[r2SCAN+rVV10 on rescaled rev-vdW-DF2 geometries] N* on Ir(100), N at 1.7 at./nm², strongest binding site (remark: the same calculation in rev-vdW-DF2 missed its lab check on pure metals; the real surface reconstructs, unlike this one): adsorption energy for NH3(g) + * → N* + 3/2 H2(g) (negative if exothermic) = 0.73 eV
[a collision-limit estimate on ωB97M-V//PBE0-D3(BJ)] gas-phase reaction MgCl → Mg + Cl (remark: not checked against measurements): log10 k∞ (s⁻¹), upper bound, 200 °C = -18.9, log10 k∞ (s⁻¹), upper bound, 300 °C = -13.1, log10 k∞ (s⁻¹), upper bound, 400 °C = -9.1